Calculated properties

Q: What does r2SCAN + T-matrix and Boltzmann transport give for O at the N position (O_{N}) in AlN (aluminum nitride) (charge +1, no free-carrier scattering, 1e20 defects/cm³, averaged over directions) (remark: this method missed its lab check on dopants that give free carriers; the defect's scattering is probably a little low)?
A: The lattice thermal conductivity at 300 K (free paths limited by boundaries to 20 nm) is 34.1 W/(m K), the lattice thermal conductivity at 300 K (free paths limited by boundaries to 100 nm) is 89.1 W/(m K) and the lattice thermal conductivity at 300 K (free paths limited by boundaries to 1000 nm) is 191 W/(m K).